## triclinic C4H5NO4Se (space group P-1, #2), +2.4% [010] uniaxial strain, lateral dimensions fixed
LDA results
calculated direct gap Eg,dir: 2.527 eV